According to mBEEF, Hf₃SnO₈ (hafnium tin oxide) [I4̄2m] (+1.2% biaxial strain in the (001) plane) has a theoretical band gap of 4.05 eV.